{"formula": "K2ZnSnTe4", "sg": "#121", "xc": "the study of doping limits (r²SCAN, against HSE06's band edges)", "n-type doping limit below the conduction band minimum [eV]": 0.071}